{"formula": "prereaction complex for gas-phase formation of Ta(OOH)Br4 and HBr from TaBr5 and H2O2 by protonolysis", "case": "singlet", "xc": "ωB97X-D3(BJ)", "H-Br distance (bond that the reaction forms) [Å]": 2.39, "H-Br Mayer bond order (bond that the reaction forms)": 0.07}
{"formula": "the product complex of the gas-phase protolysis TiHBr3 + H2 → TiH2Br2 + HBr", "case": "singlet", "xc": "ωB97X-D3(BJ)", "H-Br distance (bond that the reaction forms) [Å]": 1.42, "H-Br Mayer bond order (bond that the reaction forms)": 0.96}